DFT results

| Crystal | Symmetry | Case | Functional | Result | measured |
|---|---|---|---|---|---|
| Ni7Sc8Ba2Sb8S2 | P-4m2 | - | r2SCAN | volume 21.2 Å³ per atom | - |
| ordered In0.5Ga0.5Sb | I-42d | start: HSE06 | GW (G₀W₀@HSE06) | calculated E_gap 0.51 eV | In0.5Ga0.5Sb (alloy, F-43m): band gap 0.43 eV |
| Sb2P9 | C2/c | - | the study of doping limits (r²SCAN+rVV10, against HSE06's band edges) | n-type doping limit below the conduction band minimum -0.04 eV | - |
| LiSr2Co8Al6Si2 | P4/mmm | - | r2SCAN | magnetization M 0.00 Bohr magnetons per atom | - |